First-principles data

Within ωB97X-D3(BJ), the reactant complex of the gas-phase abstraction Rh(EtCp)(chd) + F → Rh(cyclo[C(CHCH3)CHCHCHCH])(chd) + HF (doublet; chd: 1,3-cyclohexadiene) is found to have a relative entropy at 298 K and 1 bar (vs. separated reactants) of -112.6 J/(mol K), a d(Rh–F) of the additional bond between the reactants of 1.97 angstrom, a Mayer bond order of the extra rhodium–fluorine bond connecting the two reactant fragments of 0.55, a Σq_Hirshfeld (atoms of reactant 1) of 0.36 e and a N_α − N_β on the first reactant fragment of 0.95.

Within ωB97X-D3(BJ), the reactant complex of the gas-phase protolysis Ru(Me-amd)2(CO)2 + (CH3)2NNH2 → Ru(CH3N(CH3)NH)(Me-amd)(CO)2 + HMe-amd (singlet; HMe-amd: N,N'-dimethylacetamidine, Me-amd: N,N'-dimethylacetamidinate) is found to have a relative entropy at 298 K and 1 bar (vs. separated reactants) of -219.1 J/(mol K) and a Σq_Hirshfeld (atoms of reactant 1) of -0.11 e.

the pre-reactive complex for the protonolysis reaction Nb(NH2)Cl4 + NH3 → Nb(NH2)2Cl3 + HCl in the gas phase (singlet state) was studied in ωB97X-D3(BJ), where its relative entropy at 298 K and 1 bar (vs. separated reactants) equals -134.2 J/(mol K) and its Σq_Hirshfeld (atoms of reactant 1) equals -0.21 e.

Within ωB97X-D3(BJ), the pre-reaction complex of the gas-phase oxidative addition RuH2(PF3)3 + SiH2Cl2 → RuH2(SiH2Cl)Cl(PF3)3 (singlet state) is found to have a relative entropy at 298 K and 1 bar (vs. separated reactants) of -187.5 J/(mol K), a d(Ru–H) of the additional bond between the reactants of 1.66 angstrom, a Mayer bond order of the extra ruthenium–hydrogen bond connecting the two reactant fragments of 0.50, a d(H–Si) of the additional bond between the reactants of 2.19 angstrom, a Mayer bond order of the extra hydrogen–silicon bond connecting the two reactant fragments of 0.17 and a Σq_Hirshfeld (atoms of reactant 1) of 0.17 e.

the reactant complex of the gas-phase ligand exchange Ir(CH2CHCHCH2)Cp + Al(CH3)3 → Ir(CH2CHCHCH2)(CH3) + Al(CH3)2Cp (singlet state) was studied in ωB97X-D3(BJ), where its relative entropy at 298 K and 1 bar (vs. separated reactants) equals -188.8 J/(mol K), its d(Ir–Al) of the additional bond between the reactants equals 2.79 angstrom, its Mayer bond order of the extra iridium–aluminum bond connecting the two reactant fragments equals 0.26 and its Σq_Hirshfeld (atoms of reactant 1) equals 0.38 e.

Within ωB97X-D3(BJ), the prereaction complex for the insertion TiI4(g) + SiHCl(g) → Ti(SiHClI)I3(g) (singlet state) is found to have a relative entropy at 298 K and 1 bar (vs. separated reactants) of -153.7 J/(mol K), a d(Ti–H) of the additional bond between the reactants of 1.89 angstrom, a Mayer bond order of the extra titanium–hydrogen bond connecting the two reactant fragments of 0.36 and a Σq_Hirshfeld (atoms of reactant 1) of 0.10 e.

the post-reactive complex for HfCl4 + In(CH3)3 → Hf(CH3)Cl3 + In(CH3)2Cl (ligand exchange, gas phase) (singlet state) was studied in ωB97X-D3(BJ), where its relative entropy at 298 K and 1 bar (vs. separated reactants) equals -152.8 J/(mol K), its d(Cl–In) of the additional bond between the reactants equals 2.59 angstrom, its Mayer bond order of the extra chlorine–indium bond connecting the two reactant fragments equals 0.42 and its Σq_Hirshfeld (atoms of reactant 1) equals -0.15 e.

Within ωB97X-D3(BJ), the entrance-channel complex of gas-phase protonolysis, MoO2I2 + (CH3)2NNH2 → MoO2(CH3N(CH3)NH)I + HI (singlet state) is found to have a relative entropy at 298 K and 1 bar (vs. separated reactants) of -189.8 J/(mol K) and a Σq_Hirshfeld (atoms of reactant 1) of -0.23 e.

the product complex of the gas-phase protolysis Cu(P(CH3)3)(acac) + HI → Cu(P(CH3)3)I + Hacac (singlet; Hacac: acetylacetone (enol), acac: acetylacetonate) was studied in ωB97X-D3(BJ), where its relative entropy at 298 K and 1 bar (vs. separated reactants) equals -143.8 J/(mol K), its d(O–H) of the additional bond between the reactants equals 1.60 angstrom, its Mayer bond order of the extra oxygen–hydrogen bond connecting the two reactant fragments equals 0.17 and its Σq_Hirshfeld (atoms of reactant 1) equals 0.31 e.

Within ωB97X-D3(BJ), the reactant complex of the gas-phase ligand exchange SiH2I2 + Al(N(CH3)2)3 → SiHI2N(CH3)2 + AlH(N(CH3)2)2 (singlet state) is found to have a relative entropy at 298 K and 1 bar (vs. separated reactants) of -178.8 J/(mol K), a d(I–Al) of the additional bond between the reactants of 2.64 angstrom, a Mayer bond order of the extra iodine–aluminum bond connecting the two reactant fragments of 0.61 and a Σq_Hirshfeld (atoms of reactant 1) of -0.06 e.

Within ωB97X-D3(BJ), the reactant complex of the gas-phase protolysis WH2Cp2 + CH3CH(CH3)OH → WH(CH3CH(CH3)O)Cp2 + H2 (singlet) is found to have a relative entropy at 298 K and 1 bar (vs. separated reactants) of -167.2 J/(mol K) and a Σq_Hirshfeld (atoms of reactant 1) of 0.06 e.

the product complex of the gas-phase ligand exchange SiBr4 + Al(C2H5)3 → SiBr3CH2CH3 + Al(C2H5)2Br (singlet) was studied in ωB97X-D3(BJ), where its relative entropy at 298 K and 1 bar (vs. separated reactants) equals -172.1 J/(mol K), its d(Br–Al) of the additional bond between the reactants equals 2.71 angstrom, its Mayer bond order of the extra bromine–aluminum bond connecting the two reactant fragments equals 0.32 and its Σq_Hirshfeld (atoms of reactant 1) equals 0.00 e.

Within ωB97X-D3(BJ), an intermediate of the gas-phase ligand exchange Pt(acac)2 + BCl3 → Pt(acac)Cl + BCl2OC(CH3)(CHC(CH3)(O)) (singlet, with both the old and the new bonds; acac: acetylacetonate) is found to have a relative entropy at 298 K and 1 bar (vs. separated reactants) of -168.1 J/(mol K) and a Σq_Hirshfeld (atoms of reactant 1) of 0.27 e.

Within ωB97X-D3(BJ), the product complex of the gas-phase ligand exchange Ni(acac)2 + Al(CH3)3 → Ni(acac)(CH3) + Al(acac)(CH3)2 (triplet; acac: acetylacetonate) (remark: a ground state's spin is unsure) is found to have a relative entropy at 298 K and 1 bar (vs. separated reactants) of -192.7 J/(mol K).

an intermediate of the gas-phase ligand exchange MoO2I2 + Al(N(CH3)2)3 → MoO2(N(CH3)2)I + Al(N(CH3)2)2I (singlet, with both the reactant and the product bonds) was studied in ωB97X-D3(BJ), where its relative entropy at 298 K and 1 bar (vs. separated reactants) equals -195.0 J/(mol K) and its Σq_Hirshfeld (atoms of reactant 1) equals -0.02 e.

Within ωB97X-D3(BJ), the association complex formed by Si(CH3)2(OCH3)2 and Al(CH3)3 in the gas phase before they exchange ligands to yield Si(CH3)3(OCH3) and Al(CH3O)(CH3)2 (singlet state) is found to have a relative entropy at 298 K and 1 bar (vs. separated reactants) of -194.6 J/(mol K) and a Σq_Hirshfeld (atoms of reactant 1) of 0.30 e.

Within ωB97X-D3(BJ), the association complex formed by SnH3(CH3) and AlH3 in the gas phase before they exchange ligands to yield SnH4 and AlH2(CH3) (singlet state) is found to have a relative entropy at 298 K and 1 bar (vs. separated reactants) of -116.7 J/(mol K), a d(Sn–Al) of the additional bond between the reactants of 3.08 angstrom, a Mayer bond order of the extra tin–aluminum bond connecting the two reactant fragments of 0.21, a d(H–Al) of the additional bond between the reactants of 1.87 angstrom, a Mayer bond order of the extra hydrogen–aluminum bond connecting the two reactant fragments of 0.27 and a Σq_Hirshfeld (atoms of reactant 1) of 0.19 e.